Ge substituting for one Rh atom in the outermost plane of stepped Rh(211) was studied in rev-vdW-DF2, where its h_Ge above the clean-surface top atomic plane equals -0.01 Å, its Ge off-centering distance equals 0.01 Å, its Ge–Rh nearest-neighbour distance equals 2.60 Å, its atoms-in-molecules (AIM) charge of germanium equals 0.30 e and its largest atomic displacement in the host lattice equals 0.03 Å.